vacuum-separated HfO₂ (-111) slab containing 6 cation layers and constructed from the monoclinic structure (space group P21/c), with 2 H2O taken up on each face, doped with 2 N for O and 1 O vacancy per 44 Å² cell, dopants in the second cation layer
functional: PBEsol on r²SCAN+rVV10 geometries
remark: not checked against measurements
N dopant formation energy with NH₃ as the source and H₂O as the sink: 2.939 eV per N

a free-standing (001) film of 6 cation layers cut from monoclinic (P21/c) ZrO2, 2×1 cell, bare, doped with 2 N for O and 1 O vacancy per 54 Å² cell, dopants in the middle layers
functional: LDA on r²SCAN+rVV10 geometries
remark: not checked against measurements; the doped film is only metastable
N dopant formation energy with NH₃ as the source and H₂O as the sink: 3.100 eV per N
magnitude of the change in the vacuum-level step ΔE_vac due to doping: 0.13 eV